Computed values

With PET-OMat-S (machine-learned potential), we obtain for Sc-site La in monoclinic wolframite ScNbO4 (sublattice concentration 1/4) a substitution energy of 0.3 eV.